Simulation summary

Within scalar-relativistic LDA, the In + Ba system (two neutral atoms in free space) (lowest electronic state found, relative to the separate atoms) (remark: not checked against measurements) is found to have a potential energy of interaction with the atoms 1.4 Å apart of 61.22 eV, a potential energy of interaction with the atoms 1.5 Å apart of 42.78 eV, a potential energy of interaction with the atoms 1.6 Å apart of 29.96 eV, a potential energy of interaction with the atoms 1.8 Å apart of 14.59 eV, a potential energy of interaction with the atoms 2 Å apart of 6.881 eV and a potential energy of interaction with the atoms 2.2 Å apart of 2.988 eV. Within scalar-relativistic LDA, the Ti + Ta system (two neutral atoms in free space) (lowest electronic state found, relative to the separate atoms) (remark: not checked against measurements; lacks spin-orbit coupling, which matters here) is found to have a potential energy of interaction with the atoms 1.6 Å apart of -0.614 eV, a potential energy of interaction with the atoms 1.8 Å apart of -4.381 eV and a potential energy of interaction with the atoms 2 Å apart of -5.018 eV. Within scalar-relativistic MP2, an isolated pair of neutral Sc and Xe atoms (lowest electronic state found, relative to the separate atoms) (remark: not checked against measurements) is found to have a potential energy of interaction with the atoms 0.4 Å apart of 3525.2 eV, a potential energy of interaction with the atoms 0.45 Å apart of 2571.9 eV, a potential energy of interaction with the atoms 0.5 Å apart of 1915.8 eV, a potential energy of interaction with the atoms 0.6 Å apart of 1077.2 eV, a potential energy of interaction with the atoms 0.7 Å apart of 645.2 eV and a potential energy of interaction with the atoms 0.8 Å apart of 414.9 eV. the P + Au system (two neutral atoms in free space) (lowest electronic state found, relative to the separate atoms) was studied in scalar-relativistic CCSD(T) (remark: not checked against measurements), where its potential energy of interaction with the atoms 0.5 Å apart equals 1684.0 eV, its potential energy of interaction with the atoms 0.6 Å apart equals 938.1 eV, its potential energy of interaction with the atoms 0.7 Å apart equals 559.2 eV, its potential energy of interaction with the atoms 0.8 Å apart equals 345.5 eV, its potential energy of interaction with the atoms 0.9 Å apart equals 213.0 eV and its potential energy of interaction with the atoms 1 Å apart equals 131.3 eV. Within scalar-relativistic Hartree-Fock, the Sb + Te system (two neutral atoms in free space) (lowest electronic state found, relative to the separate atoms) (remark: not checked against measurements) is found to have a potential energy of interaction with the atoms 0.8 Å apart of 779.3 eV, a potential energy of interaction with the atoms 0.9 Å apart of 498.7 eV, a potential energy of interaction with the atoms 1 Å apart of 317.5 eV, a potential energy of interaction with the atoms 1.1 Å apart of 204.9 eV, a potential energy of interaction with the atoms 1.2 Å apart of 135.0 eV and a potential energy of interaction with the atoms 1.3 Å apart of 90.74 eV. Within scalar-relativistic r²SCAN, the Cu + Zr system (two neutral atoms in free space) (lowest electronic state found, relative to the separate atoms) (remark: not checked against measurements) is found to have a potential energy of interaction with the atoms 0.6 Å apart of 1020.3 eV, a potential energy of interaction with the atoms 0.7 Å apart of 551.8 eV and a potential energy of interaction with the atoms 0.8 Å apart of 312.5 eV. the F + I system (two neutral atoms in free space) (lowest electronic state found, relative to the separate atoms) was studied in scalar-relativistic PBE0 (remark: not checked against measurements), where its potential energy of interaction with the atoms 1.1 Å apart equals 43.22 eV, its potential energy of interaction with the atoms 1.2 Å apart equals 24.02 eV, its potential energy of interaction with the atoms 1.3 Å apart equals 12.42 eV, its potential energy of interaction with the atoms 1.4 Å apart equals 5.475 eV, its potential energy of interaction with the atoms 1.5 Å apart equals 1.385 eV and its potential energy of interaction with the atoms 1.6 Å apart equals -0.949 eV. the S + Rb system (two neutral atoms in free space) (lowest electronic state found, relative to the separate atoms) was studied in scalar-relativistic ωB97M-V (remark: not checked against measurements), where its potential energy of interaction with the atoms 0.5 Å apart equals 1178.6 eV, its potential energy of interaction with the atoms 0.6 Å apart equals 664.9 eV, its potential energy of interaction with the atoms 0.7 Å apart equals 410.9 eV, its potential energy of interaction with the atoms 0.8 Å apart equals 271.0 eV, its potential energy of interaction with the atoms 0.9 Å apart equals 182.4 eV and its potential energy of interaction with the atoms 1 Å apart equals 122.5 eV. the Al + Ir system (two neutral atoms in free space) (lowest electronic state found, relative to the separate atoms) was studied in scalar-relativistic MP2 (remark: not checked against measurements), where its potential energy of interaction with the atoms 0.6 Å apart equals 797.9 eV, its potential energy of interaction with the atoms 0.7 Å apart equals 471.1 eV and its potential energy of interaction with the atoms 0.8 Å apart equals 290.0 eV. Within scalar-relativistic CCSD(T), the La + Bi system (two neutral atoms in free space) (lowest electronic state found, relative to the separate atoms) (remark: not checked against measurements; lacks spin-orbit coupling, which matters here) is found to have a potential energy of interaction with the atoms 2 Å apart of 8.661 eV, a potential energy of interaction with the atoms 2.2 Å apart of 2.583 eV, a potential energy of interaction with the atoms 2.4 Å apart of -0.580 eV and a potential energy of interaction with the atoms 2.6 Å apart of -2.000 eV. the Ca + In system (two neutral atoms in free space) (lowest electronic state found, relative to the separate atoms) was studied in scalar-relativistic Hartree-Fock (remark: not checked against measurements), where its potential energy of interaction with the atoms 0.6 Å apart equals 1007.1 eV, its potential energy of interaction with the atoms 0.7 Å apart equals 586.2 eV, its potential energy of interaction with the atoms 0.8 Å apart equals 357.7 eV, its potential energy of interaction with the atoms 0.9 Å apart equals 230.5 eV, its potential energy of interaction with the atoms 1 Å apart equals 154.9 eV and its potential energy of interaction with the atoms 1.1 Å apart equals 106.9 eV. Within scalar-relativistic PBE0, the Co + Br system (two neutral atoms in free space) (lowest electronic state found, relative to the separate atoms) (remark: not checked against measurements) is found to have a potential energy of interaction with the atoms 0.25 Å apart of 9712.4 eV, a potential energy of interaction with the atoms 0.3 Å apart of 6402.4 eV, a potential energy of interaction with the atoms 0.35 Å apart of 4279.1 eV, a potential energy of interaction with the atoms 0.4 Å apart of 2913.0 eV, a potential energy of interaction with the atoms 0.45 Å apart of 2062.0 eV and a potential energy of interaction with the atoms 0.5 Å apart of 1510.1 eV. Within scalar-relativistic PBE0, an isolated pair of neutral Ca and Pt atoms (lowest electronic state found, relative to the separate atoms) (remark: not checked against measurements) is found to have a potential energy of interaction with the atoms 0.7 Å apart of 673.3 eV, a potential energy of interaction with the atoms 0.8 Å apart of 393.1 eV and a potential energy of interaction with the atoms 0.9 Å apart of 235.1 eV. Within scalar-relativistic PBE0, the Ga + Ru system (two neutral atoms in free space) (lowest electronic state found, relative to the separate atoms) (remark: not checked against measurements) is found to have a potential energy of interaction with the atoms 2.2 Å apart of -1.957 eV. Within scalar-relativistic MP2, the Cu + Ru system (two neutral atoms in free space) (lowest electronic state found, relative to the separate atoms) (remark: not checked against measurements) is found to have a potential energy of interaction with the atoms 0.3 Å apart of 8122.1 eV, a potential energy of interaction with the atoms 0.35 Å apart of 5460.0 eV, a potential energy of interaction with the atoms 0.4 Å apart of 3779.5 eV, a potential energy of interaction with the atoms 0.45 Å apart of 2702.9 eV, a potential energy of interaction with the atoms 0.5 Å apart of 1987.4 eV and a potential energy of interaction with the atoms 0.6 Å apart of 1044.9 eV. the Zr + Ru system (two neutral atoms in free space) (lowest electronic state found, relative to the separate atoms) was studied in scalar-relativistic LDA (remark: not checked against measurements), where its potential energy of interaction with the atoms 0.7 Å apart equals 851.4 eV, its potential energy of interaction with the atoms 0.8 Å apart equals 508.2 eV, its potential energy of interaction with the atoms 0.9 Å apart equals 297.8 eV, its potential energy of interaction with the atoms 1 Å apart equals 173.6 eV, its potential energy of interaction with the atoms 1.1 Å apart equals 100.6 eV and its potential energy of interaction with the atoms 1.2 Å apart equals 56.72 eV. the O + Sb system (two neutral atoms in free space) (lowest electronic state found, relative to the separate atoms) was studied in scalar-relativistic CCSD(T) (remark: not checked against measurements), where its potential energy of interaction with the atoms 0.2 Å apart equals 7608.0 eV, its potential energy of interaction with the atoms 0.25 Å apart equals 4694.4 eV, its potential energy of interaction with the atoms 0.3 Å apart equals 3083.3 eV, its potential energy of interaction with the atoms 0.35 Å apart equals 2143.3 eV, its potential energy of interaction with the atoms 0.4 Å apart equals 1548.8 eV and its potential energy of interaction with the atoms 0.45 Å apart equals 1134.3 eV. Within scalar-relativistic CCSD(T), the S + Xe system (two neutral atoms in free space) (lowest electronic state found, relative to the separate atoms) (remark: not checked against measurements) is found to have a potential energy of interaction with the atoms 1.5 Å apart of 23.42 eV, a potential energy of interaction with the atoms 1.6 Å apart of 15.23 eV, a potential energy of interaction with the atoms 1.8 Å apart of 6.224 eV, a potential energy of interaction with the atoms 2 Å apart of 2.484 eV, a potential energy of interaction with the atoms 2.2 Å apart of 1.101 eV and a potential energy of interaction with the atoms 2.4 Å apart of 0.734 eV. Within scalar-relativistic Hartree-Fock, the Sr + Bi system (two neutral atoms in free space) (lowest electronic state found, relative to the separate atoms) (remark: not checked against measurements; lacks spin-orbit coupling, which matters here) is found to have a potential energy of interaction with the atoms 1.1 Å apart of 202.0 eV, a potential energy of interaction with the atoms 1.2 Å apart of 138.9 eV, a potential energy of interaction with the atoms 1.3 Å apart of 97.01 eV, a potential energy of interaction with the atoms 1.4 Å apart of 68.46 eV, a potential energy of interaction with the atoms 1.5 Å apart of 48.65 eV and a potential energy of interaction with the atoms 1.6 Å apart of 34.80 eV. the Rh + Sb system (two neutral atoms in free space) (lowest electronic state found, relative to the separate atoms) was studied in scalar-relativistic ωB97M-V (remark: not checked against measurements), where its potential energy of interaction with the atoms 1.4 Å apart equals 44.06 eV, its potential energy of interaction with the atoms 1.5 Å apart equals 27.21 eV, its potential energy of interaction with the atoms 1.6 Å apart equals 16.04 eV, its potential energy of interaction with the atoms 1.8 Å apart equals 4.276 eV, its potential energy of interaction with the atoms 2 Å apart equals -0.214 eV and its potential energy of interaction with the atoms 2.2 Å apart equals -1.500 eV. the Mn + I system (two neutral atoms in free space) (lowest electronic state found, relative to the separate atoms) was studied in scalar-relativistic PBE0 (remark: not checked against measurements), where its potential energy of interaction with the atoms 2.2 Å apart equals -1.776 eV. the Se + La system (two neutral atoms in free space) (lowest electronic state found, relative to the separate atoms) was studied in scalar-relativistic CCSD(T) (remark: not checked against measurements), where its potential energy of interaction with the atoms 1.8 Å apart equals 6.021 eV, its potential energy of interaction with the atoms 2 Å apart equals -0.741 eV and its potential energy of interaction with the atoms 2.2 Å apart equals -3.817 eV. an isolated pair of neutral Na and Rh atoms (lowest electronic state found, relative to the separate atoms) was studied in scalar-relativistic Hartree-Fock (remark: not checked against measurements), where its potential energy of interaction with the atoms 1.8 Å apart equals 3.572 eV, its potential energy of interaction with the atoms 2 Å apart equals 1.736 eV, its potential energy of interaction with the atoms 2.2 Å apart equals 0.760 eV and its potential energy of interaction with the atoms 2.4 Å apart equals 0.225 eV. the Fe + W system (two neutral atoms in free space) (lowest electronic state found, relative to the separate atoms) was studied in scalar-relativistic Hartree-Fock (remark: not checked against measurements; lacks spin-orbit coupling, which matters here), where its potential energy of interaction with the atoms 1 Å apart equals 132.4 eV, its potential energy of interaction with the atoms 1.1 Å apart equals 81.07 eV, its potential energy of interaction with the atoms 1.2 Å apart equals 50.97 eV, its potential energy of interaction with the atoms 1.3 Å apart equals 33.15 eV, its potential energy of interaction with the atoms 1.4 Å apart equals 22.53 eV and its potential energy of interaction with the atoms 1.5 Å apart equals 15.92 eV. Within scalar-relativistic r²SCAN, an isolated pair of neutral Sn and Au atoms (lowest electronic state found, relative to the separate atoms) (remark: not checked against measurements) is found to have a potential energy of interaction with the atoms 0.4 Å apart of 8580.8 eV, a potential energy of interaction with the atoms 0.45 Å apart of 5981.7 eV, a potential energy of interaction with the atoms 0.5 Å apart of 4316.3 eV, a potential energy of interaction with the atoms 0.6 Å apart of 2410.0 eV, a potential energy of interaction with the atoms 0.7 Å apart of 1391.7 eV and a potential energy of interaction with the atoms 0.8 Å apart of 826.0 eV. the H + Mg system (two neutral atoms in free space) (lowest electronic state found, relative to the separate atoms) was studied in scalar-relativistic ωB97M-V (remark: not checked against measurements), where its potential energy of interaction with the atoms 1.2 Å apart equals 1.115 eV, its potential energy of interaction with the atoms 1.3 Å apart equals 0.078 eV and its potential energy of interaction with the atoms 1.4 Å apart equals -0.582 eV. the Zn + Se system (two neutral atoms in free space) (lowest electronic state found, relative to the separate atoms) was studied in scalar-relativistic LDA (remark: not checked against measurements), where its potential energy of interaction with the atoms 0.25 Å apart equals 10351.2 eV, its potential energy of interaction with the atoms 0.3 Å apart equals 6818.5 eV, its potential energy of interaction with the atoms 0.35 Å apart equals 4493.9 eV, its potential energy of interaction with the atoms 0.4 Å apart equals 3087.0 eV, its potential energy of interaction with the atoms 0.45 Å apart equals 2210.9 eV and its potential energy of interaction with the atoms 0.5 Å apart equals 1612.2 eV. Within scalar-relativistic r²SCAN, the H + Hg system (two neutral atoms in free space) (lowest electronic state found, relative to the separate atoms) (remark: not checked against measurements) is found to have a potential energy of interaction with the atoms 1.3 Å apart of 1.127 eV, a potential energy of interaction with the atoms 1.4 Å apart of 0.211 eV, a potential energy of interaction with the atoms 1.5 Å apart of -0.302 eV and a potential energy of interaction with the atoms 1.6 Å apart of -0.560 eV. the Ta + Au system (two neutral atoms in free space) (lowest electronic state found, relative to the separate atoms) was studied in scalar-relativistic LDA (remark: not checked against measurements), where its potential energy of interaction with the atoms 0.45 Å apart equals 7588.9 eV, its potential energy of interaction with the atoms 0.5 Å apart equals 5329.0 eV, its potential energy of interaction with the atoms 0.6 Å apart equals 2698.6 eV, its potential energy of interaction with the atoms 0.7 Å apart equals 1478.4 eV, its potential energy of interaction with the atoms 0.8 Å apart equals 845.3 eV and its potential energy of interaction with the atoms 0.9 Å apart equals 498.0 eV. Within scalar-relativistic Hartree-Fock, the He + Fe system (two neutral atoms in free space) (lowest electronic state found, relative to the separate atoms) (remark: not checked against measurements) is found to have a potential energy of interaction with the atoms 0.6 Å apart of 72.66 eV, a potential energy of interaction with the atoms 0.7 Å apart of 45.45 eV, a potential energy of interaction with the atoms 0.8 Å apart of 29.32 eV, a potential energy of interaction with the atoms 0.9 Å apart of 19.27 eV, a potential energy of interaction with the atoms 1 Å apart of 13.00 eV and a potential energy of interaction with the atoms 1.1 Å apart of 9.050 eV. the H + Li system (two neutral atoms in free space) (lowest electronic state found, relative to the separate atoms) was studied in scalar-relativistic PBE0 (remark: not checked against measurements), where its potential energy of interaction with the atoms 1.2 Å apart equals -1.447 eV. an isolated pair of neutral Co and Sn atoms (lowest electronic state found, relative to the separate atoms) was studied in scalar-relativistic Hartree-Fock (remark: not checked against measurements), where its potential energy of interaction with the atoms 1.3 Å apart equals 45.44 eV, its potential energy of interaction with the atoms 1.4 Å apart equals 30.05 eV, its potential energy of interaction with the atoms 1.5 Å apart equals 20.23 eV, its potential energy of interaction with the atoms 1.6 Å apart equals 13.83 eV, its potential energy of interaction with the atoms 1.8 Å apart equals 6.322 eV and its potential energy of interaction with the atoms 2 Å apart equals 2.500 eV.